At the DFT (PBEsol) level, the Pb2Sn2S3Se (110) surface (space group P4mm) (14.7 Å slab) shows a CBM depth below vacuum of 3.7 eV.

According to r2SCAN+D3(BJ)-ATM, tellurium on the bromine site (3-fold site) in Li2CaBr4 (space group C2/m) (sublattice concentration 1/20) has a total magnetization of the cell of 1 Bohr magnetons and a maximum spin magnetic moment on a single atom of 0.488 Bohr magnetons.

According to HSE06 hybrid DFT, BaMg2AuSi (space group I4mm) has an electronic DOS in a window of about ±0.4 eV centered on the Fermi energy of 0.351 states/eV per atom.

According to r2SCAN meta-GGA, the (100) surface of IrSiTe (space group P21/c) (17.3 Å film) has an E_vac − E_VBM of 5.3 eV.

At the DFT-LDA level, a sheet of B2S2O9 (space group C2) (3 layers) shows a CBM depth below vacuum of 1.7 eV.

According to DFT (PBEsol), cadmium on the copper site (site 1 of 2) in Cu3BiSe4 (space group Pmn21) (sublattice concentration 1/12) has a substitution energy of -0.6 eV.

According to DFT (PBEsol), the CaRuGa2 (100) surface (space group Pnma) (11.0 Å slab) has an electronic DOS in a window of about ±0.2 eV centered on the Fermi energy of 0.549 states/eV per atom.

According to HSE06 hybrid DFT, the (110) surface of RuNi4Al5 (space group P4/mmm) (8.2 Å film) has a calculated Eg of 0.0 eV.

At the DFT (PBEsol) level, cobalt on the nickel site in YNiIn2 (space group Cmcm) (sublattice concentration 1/8) shows an electronic DOS in a window of about ±0.4 eV centered on the Fermi energy of 0.524 states/eV per atom.

At the HSEsol level, the YZrB4 (11-20) surface (space group P6/mmm) (9.6 Å slab) shows a calculated Eg of 0.0 eV.

According to HSE06 hybrid DFT, the CsRbZn2P2 (11-20) surface (space group P-3m1) (4.1 Å slab) has an E_vac − E_VBM of 3.0 eV.

At the DFT (PBEsol) level, a neutral calcium self-interstitial in Sr2Ca2Zn3 (space group R-3m) (28-atom supercell, elemental reference states) shows a formation energy E_f of 0.5 eV.

At the PBEsol+DMFT level, the Cr4Fe (100) surface (space group C2/m) (11.5 Å slab) shows a calculated Eg of 0.0 eV.

At the r2SCAN meta-GGA level, the Co3PdNi2 (101) surface (space group P4/mmm) (4.9 Å slab) shows a magnetic moment per atom of 1.3 μB per atom.

At the r2SCAN meta-GGA level, β-Bi2Ti4O11 shows a calculated largest Eg near the Fermi energy of 2.526 eV and a calculated highest occupied to lowest unoccupied eigenvalue gap of 2.526 eV. Measurements on Bi2Ti4O11 (monoclinic, C2/c) find an optical gap of 3.24 eV (powder, UV-Vis diffuse reflectance).

According to r2SCAN+D3(BJ), Cd substituting for Bi in Ca2Bi2Se5 (space group P-3m1) (1 in 8) has an a-axis lattice constant of 4.143 Å, a c-axis lattice parameter of 16.42 Å, an average distance from the dopant site to its 6 nearest neighbors of 2.898 Å and a volumetric strain based on volume per atom of -1.910 %.